When Mg₃VO₄ (space group Cmmm) is calculated with GGA-PBEsol (remark: not the ground state), the polycrystalline longitudinal elastic wave velocity vl is 8.331 km s⁻¹, the vt (polycrystal) is 5.012 km s⁻¹ and the Debye temperature from elastic constants is 779.5 K.
When La₃YAg₄Te₈ (space group P1) is calculated with GGA-PBEsol, the polycrystalline longitudinal elastic wave velocity vl is 3.159 km s⁻¹, the vt (polycrystal) is 1.662 km s⁻¹ and the Debye temperature from elastic constants is 177.2 K.
We ran GGA-PBEsol on La₂Ni₂Sn (space group Immm) and found that its polycrystalline longitudinal elastic wave velocity vl is 3.817 km s⁻¹, its vt (polycrystal) is 1.793 km s⁻¹ and its Debye temperature from elastic constants is 216.6 K.
When Y₂InAl (space group Amm2) is calculated with GGA-PBEsol, the polycrystalline longitudinal elastic wave velocity vl is 4.485 km s⁻¹, the vt (polycrystal) is 2.385 km s⁻¹ and the Debye temperature from elastic constants is 267.8 K.
When Ba₃SrAsBiO (space group Imm2) is calculated with HISS, the polycrystalline longitudinal elastic wave velocity vl is 3.522 km s⁻¹, the vt (polycrystal) is 2.038 km s⁻¹ and the Debye temperature from elastic constants is 208.4 K.
When BaSrSi (space group F4̄3m) is calculated with GGA-PBEsol, the polycrystalline longitudinal elastic wave velocity vl is 3.398 km s⁻¹, the vt (polycrystal) is 1.842 km s⁻¹ and the Debye temperature from elastic constants is 181.5 K.
We ran GGA-PBEsol on Co₂PdNi₃As₃ (space group Amm2) and found that its polycrystalline longitudinal elastic wave velocity vl is 5.365 km s⁻¹, its vt (polycrystal) is 2.423 km s⁻¹ and its Debye temperature from elastic constants is 352.8 K.
We ran GGA-PBEsol on KNa₂Sc₃Se₆ (space group Cm) and found that its polycrystalline longitudinal elastic wave velocity vl is 4.367 km s⁻¹, its vt (polycrystal) is 2.451 km s⁻¹ and its Debye temperature from elastic constants is 282.5 K.